| Compound | Symmetry | Method | Permittivity at 633 nm (ε1) | Permittivity at 633 nm (ε2) |
|---|---|---|---|---|
| intermetallic Ba2ZnGa4Al3 | P-4m2 | DFT (r2SCAN) | 3.7 | 25 |